First-principles data

rev-vdW-DF2 run on CHCHCC adsorbed on Mo(111) finished: minimum bond length from adsorbed-species carbon to surface molybdenum = 2.07 Å, max. C-C bond length (adsorbate) = 1.47 Å, intramolecular C–H bond length of the adsorbed species = 1.10 Å